{"compound": "[Ce(C6H8N3O2)(H2O)7]²⁺ dissolved in water", "system": "tricapped trigonal prismatic, doublet, ligand bound by 1 amine N and 1 carboxyl O, protonated at ring N; ligand, in any protonation state: L-histidinate", "method": "ωB97M-V/SMD//B3LYP-D4 with no outer waters", "IAO charge on Ce [e]": 1.42, "intrinsic atomic orbital charge on the L-histidinate ligand [e]": -0.40, "average net charge per water ligand from IAO population analysis [e]": 0.14, "max q_IAO(H) [e]": 0.426, "Ce spin population": 1.01}